Calculated properties

According to r2SCAN on HSE06 geometries, zinc on a lattice site in diamond (carbon) (charge -1, spin 1/2, about C3v symmetry, nucleus: C with 3 C at 1.49 Å and 1 Zn at 1.85 Å, with the most spin) (remark: in a test radical the isotropic part was over 25% off the all-electron value) has a ¹³C Fermi contact term a of 102 MHz and a ¹³C anisotropic hyperfine parameter b (A∥ = a + 2b) of 51.4 MHz.
At the r²SCAN level, an In atom (bonded to 5 O; 3.86 Å from the defect) at an O vacancy with one H 2.4 Å away (charge -1; as H on metal; the missing O was bonded to 1 In and 2 Ga; the metals nearest to the vacant site are Ga at 1.3 Å, In at 1.9 Å, Ga at 2.2 Å, Ga at 3.6 Å and In at 3.6 Å) in amorphous In-Ga oxide (In:Ga = 1:1) (remark: not checked against measurements; a learned potential made the glass; metals trap two of the electrons, and in HSE06 such forms are almost never as stable as charge +1; without the cell's charged background, about 0.2 eV higher per unit of positive charge; with the core hole its sign may differ) shows an In 1s binding energy shift without final-state effects, relative to the In average in the defect-free film of -0.11 eV and an In 1s binding energy shift in the initial-state approximation, relative to the same atom without the defect of 0.09 eV.